Simulation summary

We ran HSE06 hybrid DFT on a neutral v_N center (next to 4 Ga) in Ga2InN2As in P3m1, no. 156 (48 atoms/cell) and found that its calculated gap between filled and empty levels is 0.000 eV. When a Ta_Hf center in CdI2-type hafnium ditelluride (sublattice concentration 1/9) is calculated with HSE06+D3(BJ), the density of states within about 0.4 eV of the Fermi level is 0.238 states/eV per atom.